Computed values

CdZnGe2O6 in C2/c was studied in DFT (r2SCAN), where its density equals 5.84 g/cm³, its ΔE vs. competing phases equals 13 meV atom⁻¹ and its cohesive energy per atom equals 4.43 eV/atom. Si2O3Cl2 in C2 was studied in r2SCAN+rVV10, where its density equals 2.16 g/cm³, its ΔE vs. competing phases equals 30 meV atom⁻¹ and its cohesive energy per atom equals 5.44 eV/atom. Within DFT (r2SCAN), intermetallic Tm3TaPt12 in P4/mmm is found to have a density of 19.15 g/cm³, a ΔE vs. competing phases of -15 meV atom⁻¹ and a DOS(EF) of 0.44 per eV per atom. Fe2VSi in P42/mmc was studied in DFT (r2SCAN), where its density equals 6.68 g/cm³, its ΔE vs. competing phases equals 36 meV atom⁻¹, its cohesive energy per atom equals 5.00 eV/atom and its DOS(EF) equals 0.61 per eV per atom. intermetallic Mn5Pd2 in Immm was studied in DFT (r2SCAN), where its density equals 7.84 g/cm³, its ΔE vs. competing phases equals 5 meV atom⁻¹, its cohesive energy per atom equals 3.78 eV/atom and its DOS(EF) equals 0.57 per eV per atom. Within DFT (r2SCAN), Ni34PdPt4AuSnGe38B in Cm is found to have a density of 8.98 g/cm³, a ΔE vs. competing phases of 34 meV atom⁻¹, a cohesive energy per atom of 4.57 eV/atom and a DOS(EF) of 0.29 per eV per atom. intermetallic Hg2GaSn in I-42d was studied in r2SCAN+rVV10, where its density equals 10.32 g/cm³, its ΔE vs. competing phases equals 108 meV atom⁻¹, its cohesive energy per atom equals 1.89 eV/atom and its DOS(EF) equals 0.45 per eV per atom. Within DFT (r2SCAN), Rb2TaNbO6 (rubidium tantalum niobium oxide) in P4mm is found to have a density of 6.60 g/cm³, a ΔE vs. competing phases of 27 meV atom⁻¹ and a cohesive energy per atom of 6.06 eV/atom. Pb3Ir3O11 (lead iridium oxide) in Pn-3 was studied in DFT (r2SCAN), where its density equals 10.58 g/cm³, its ΔE vs. competing phases equals 75 meV atom⁻¹, its cohesive energy per atom equals 4.59 eV/atom and its DOS(EF) equals 0.44 per eV per atom. Within DFT (r2SCAN), SrThO3 (strontium thorium oxide) in R3c is found to have a density of 7.04 g/cm³, a ΔE vs. competing phases of 83 meV atom⁻¹ and a cohesive energy per atom of 6.88 eV/atom. In experiments on SrThO3 (orthorhombic perovskite, Pnma), the density is 7.07 g/cm³ (theoretical density). LiMgInS3 (lithium magnesium indium sulfide) in Imm2 was studied in r2SCAN+rVV10, where its density equals 3.69 g/cm³, its ΔE vs. competing phases equals 38 meV atom⁻¹ and its cohesive energy per atom equals 3.83 eV/atom. NiRuTe4 (nickel ruthenium telluride) in P2_1/c was studied in r2SCAN+rVV10, where its density equals 8.30 g/cm³, its ΔE vs. competing phases equals 45 meV atom⁻¹, its cohesive energy per atom equals 3.89 eV/atom and its DOS(EF) equals 0.11 per eV per atom. Within DFT (r2SCAN), KNa2AuO2 in Pnnm is found to have a density of 4.87 g/cm³, a ΔE vs. competing phases of -22 meV atom⁻¹ and a cohesive energy per atom of 3.23 eV/atom. intermetallic Ni2Pt4AgAu3 in C2/m was studied in r2SCAN+rVV10, where its density equals 17.65 g/cm³, its ΔE vs. competing phases equals 32 meV atom⁻¹, its cohesive energy per atom equals 4.96 eV/atom and its DOS(EF) equals 0.47 per eV per atom. Within r2SCAN+D4, VSbO4 in P2_1/m is found to have a density of 4.21 g/cm³. In the lab, VSbO4 (P42/mnm) shows a density of 5980 kg/m³. Within DFT (r2SCAN), ScTaC2 (scandium tantalum carbide) in R-3m is found to have a density of 8.87 g/cm³, a cohesive energy per atom of 7.63 eV/atom and a DOS(EF) of 0.121 per eV per atom. Hg2BeBr2Cl2 in C2 was studied in r2SCAN+rVV10, where its density equals 5.87 g/cm³, its ΔE vs. competing phases equals 71 meV atom⁻¹ and its cohesive energy per atom equals 2.51 eV/atom. Zr2MoMnGe2 (zirconium molybdenum manganese germanide) in P-4m2 was studied in DFT (r2SCAN), where its density equals 7.61 g/cm³, its ΔE vs. competing phases equals 73 meV atom⁻¹, its cohesive energy per atom equals 5.27 eV/atom and its DOS(EF) equals 0.55 per eV per atom. Within DFT (PBEsol), Ta15C13 (tantalum carbide) in Immm is found to have a density of 14.73 g/cm³, a ΔE vs. competing phases of 44 meV atom⁻¹ and a DOS(EF) of 0.29 per eV per atom. rock-salt ZnS in Fm-3m was studied in DFT (r2SCAN), where its density equals 4.99 g/cm³, its ΔE vs. competing phases equals 311 meV atom⁻¹ and its cohesive energy per atom equals 2.88 eV/atom. Experimentally, ZnS (phase not stated) has a density of 4.08 g/cm³ and a cohesive energy of 3.18 eV per atom (printed per chemical bond, four bonds per atom pair). Within DFT (r2SCAN), intermetallic NaRh4Ga2Bi2 in P4/mmm is found to have a density of 9.42 g/cm³, a ΔE vs. competing phases of 30 meV atom⁻¹, a cohesive energy per atom of 4.12 eV/atom and a DOS(EF) of 0.30 per eV per atom. Within DFT (r2SCAN), intermetallic AcFe3 in P2_1/m is found to have a density of 8.51 g/cm³, a cohesive energy per atom of 4.11 eV/atom and a DOS(EF) of 0.624 per eV per atom. KNbTeO6 in P4_1 was studied in DFT (r2SCAN), where its density equals 4.32 g/cm³, its ΔE vs. competing phases equals -62 meV atom⁻¹ and its cohesive energy per atom equals 4.99 eV/atom. VSbO5 in P21/c was studied in r2SCAN+U+rVV10, where its density equals 5.57 g/cm³ and its ΔE vs. competing phases equals 30 meV atom⁻¹.